First-principles data

Within BEEF-vdW, TaNb3Co8Ga4 (Pm-3m) (remark: doubtful: it includes the strain energy of another functional's geometry) is found to have a ΔH_mix relative to TaCo2Ga (Fm-3m) and NbCo2Ga (Fm-3m) of -0.548 meV atom⁻¹. TaNbCo4Ga2 (P4/mmm) was studied in MACE-MPA-0 (machine-learned potential), where its ΔH_mix relative to TaCo2Ga (Fm-3m) and NbCo2Ga (Fm-3m) equals -1.160 meV atom⁻¹.